DFT results

Task: estimate the r2SCAN+rVV10 result for Pm-3m VRh3(110) on Pnma CaSnO3(010), fit 2 (remark: this method failed a lab check: work of separation).
Answer: interfacial work of separation 2.92 J/m²